transition-state theory on HSE06-D3(BJ)//r2SCAN+rVV10 predicts that the reaction O-H* + O-ZrCl3* → (O)2ZrCl2* + HCl (later ligand exchange; following O-H* + ZrCl4 → O-ZrCl3* + HCl; the grafted Zr is bonded to one O and one OH of the surface) on amorphous SiO2 with an areal OH density of 4.1 groups/nm² (slab model with a 1.45 nm² lateral cell) (remark: r2SCAN+rVV10 missed its lab check on barriers; a higher saddle may lie on the way; one patch of a glass that a learned potential made; the products lie above the transition state; the saddle may be that of another motion) has a log10 of the rate constant of crossing the barrier in s⁻¹ (100 °C) of 7.2, a log10 of the rate constant of crossing the barrier in s⁻¹ (200 °C) of 8.4, a log10 of the rate constant of crossing the barrier in s⁻¹ (300 °C) of 9.1 and a log10 of the rate constant of crossing the barrier in s⁻¹ (400 °C) of 9.7.